{"formula": "clean Cu(111)", "case": "Cl atom (bonded to 3 Cu of the surface; one of 2 alike) of reacted GaCl3 (split into ClGa (on Cu) and 2 × Cl (on Cu)), surface coverage 1.14 nm⁻²", "xc": "r2SCAN ΔSCF on r2SCAN+rVV10 geometries", "remark": "its lab check passed, but had no case like this; other products may be lower", "Fermi-referenced Cl 2p3/2 XPS binding energy calibrated to a single measured peak [eV]": 198.27}
{"formula": "P substituting for Co at the coincidence interface of Si-terminated CoSi2(111) with two sheets of graphene", "case": "substituting for Co 2.4 Å from the interface plane, one solute atom per 1.10 nm², matched at 3:7 surface cells, rotated by 10.9°, graphene strained by 0.1% and 0.1%", "xc": "r2SCAN+rVV10", "remark": "not checked against measurements; an idealized interface, with no sites tried inside the graphene", "ΔE_seg from a substitutional site in bulk CoSi2 (negative = attractive) [eV]": -1.39}
{"formula": "amorphous SiO2 with 4.1 OH per 100 Å² of surface", "case": "reaction [C4H12NSi]* + Mo(cht)(CO)3 → [C4H12NSi]Mo(cht)(CO)2* + CO (Mo(cht)(CO)3 = tricarbonyl(cycloheptatriene)molybdenum) at a full inhibitor layer of bis(dimethylamino)dimethylsilane (bound by SiMe2(NMe2)2 + H* → SiC4H12N* + C2H7N; 2.1 per nm²), supercell area of 1.45 nm²", "xc": "optB88-vdW//r2SCAN+rVV10", "remark": "not checked against measurements; one patch of a glass that a learned potential made; the reference layer relaxed to a lower form; the slab has a lower form", "ΔE_rxn (separated reactants → adsorbed products) [eV]": 0.45, "reaction energy including product desorption, relative to the separated reactants [eV]": 0.61}
{"formula": "a-Si3N4 surface bearing 4.3 NH2 groups and 4.3 NH groups per nm²", "case": "reaction Mo(CO)6 → MoC6O6(NH2)* (in which the surface's Si-N bond parts, with what it took from the surface in brackets) at a full inhibitor layer of benzotriazole (bound by benzotriazole + NH2* → C6H4N3* + NH3; 3.4 per nm²), less one molecule per cell,, supercell area of 1.16 nm²", "xc": "rev-vdW-DF2//r2SCAN+rVV10", "remark": "not checked against measurements; from a constrained structure, not a true saddle; its edge-sharing tetrahedra may be unusually reactive; one patch of a glass that a learned potential made; the slab has a lower form", "ΔE_TS (vs. separated reactants) [eV]": 3.09, "reaction barrier from the adsorbed state [eV]": 3.63, "TS energy on the inhibited surface relative to that on the uninhibited surface, each at its best site [eV]": 2.05}